At the r²SCAN with spin-orbit coupling level, monoclinic HfTeS (space group P2/m, monoclinic) (temperature: 600, doping: 20) shows a conductivity mass with 10²⁰ electrons per cm³ at 600 K of 0.82 mₑ and a conductivity mass with 10²⁰ holes per cm³ at 600 K of 0.36 mₑ.